When the aqueous cleavage of the Si-C bond of SiF₃-CH₂F (a cluster model of a low-k film, as made or after a plasma) by HF (3 extra explicit H2O, [etchant] = 1 M, associative pathway) is calculated with ωB97M-V/SMD//B3LYP-D4 (remark: this method missed its lab check), the effective activation Gibbs energy at 25 °C (maximum rise above the lowest preceding minimum, reactants and off-path minima included) is 126.4 kJ/mol, the log10 of the reaction rate per bond in 1/s from the Eyring equation at 25 °C with 1 M etchant is -9.3 and the log_10 of the second-order transition-state theory rate constant per bond in M⁻¹ s⁻¹ (25 °C, dilute limit) is -8.0.
We ran PBE0-D3(BJ)/SMD//B3LYP-D4 on water-induced Si–F scission in Si(OH)₃-F under aqueous conditions (pure water, 2 explicit water molecules added, via the associative pathway) (remark: this method missed its lab check) and found that its activation free energy at 25 °C (largest rise from the reactants or any earlier minimum) is 74.9 kJ/mol and its log10 of the per-bond transition state theory rate in s⁻¹ at 25 °C in pure H2O is -0.3.
When aqueous-phase scission of the Si-N linkage of the cluster Si(NH₂)₂(OH)-N(SiH₃)₂ (model for Si3N4) by HO₂⁻, keeping the anion's O-O bond unbroken (3 extra explicit H2O, [etchant] = 1 M, associative pathway) is calculated with r²SCAN-D4/SMD//B3LYP-D4 (remark: this method missed its lab check; ωB97M-V's Si-N barriers are far below those from measured etch rates), the activation free energy at 25 °C (largest rise from the reactants or any earlier minimum) is 56.3 kJ/mol and the log10 of the reaction rate per bond in 1/s from the Eyring equation at 25 °C with 1 M etchant is 2.9.
When Si-H oxidation in Si(GeH₃)(SiH₃)₂-H (SiGe model cluster) by CH3COOOH(aq) (microsolvated by 3 additional waters, 1 mol/L etchant, concerted oxidation) is calculated with r²SCAN-D4/SMD//B3LYP-D4 (remark: this method missed its lab check; another saddle is lower in this method), the activation free energy at 25 °C (largest rise from the reactants or any earlier minimum) is 95.3 kJ/mol and the log10 of the reaction rate per bond in 1/s from the Eyring equation at 25 °C with 1 M etchant is -3.9.